First-principles data

## chlorine substituting for scandium at the coincidence interface of Al3Sc(111) with Si-terminated zinc-blende (3C) SiC(111), Γ = 1/1.16 atoms/nm², 4:13 interface supercell, twisted by 13.9°, SiC lattice strained 4.1% and 4.1%
DFT-r2SCAN results
remark: not checked against measurements; an idealized interface, with no sites tried inside the SiC
solute segregation energy to the energetically preferred site from a substitutional site in bulk Al3Sc (negative if bound): -2.48 eV

## nickel substituting for aluminum at the Σ3 (112)[1-10] symmetric tilt grain boundary in L1_2 Al3Sc, area per solute atom of 1.64 nm²
DFT-PBEsol results
remark: not checked against measurements
solute segregation energy to the energetically preferred site from a substitutional site in bulk Al3Sc (negative if bound): -0.21 eV